Calculated properties

At the DFT (r2SCAN) level, Rb2Li2ThO4 [C2/m] shows a V/N of 16.1 Å3/atom.
According to DFT (LDA), CaInPd2 [P4/mmm] has a V/N of 17.7 Å3/atom.